Calculated properties

tetragonal Nb4N3 | optB88-vdW//rev-vdW-DF2 (remark: not checked against measurements) | ΔH_f -1.14 eV/atom
pristine ruthenium (0001) substrate, O atom (bonded to C, and to 3 Ru of the surface) of intact adsorbed acetone, coverage = 0.99/nm2 | r²SCAN ΔSCF on r²SCAN+rVV10 geometries | O 1s core-level binding energy relative to E_F (calibrated against one experimental peak) 531.54 eV